Computed values

## AlB2-type HfB2 (P6/mmm), at 10 GPa
AM05 results
density of states within about 0.2 eV of the Fermi level: 0.098 states/eV per atom